Crystal	Space group	Method	Imaginary part of the film's refractive index at 365 nm	Film RI at 365 nm
MgTiIr2 intermetallic	Fm-3m, No. 225	r2SCAN with the gap of HSE06, with independent particles	3.15	3.38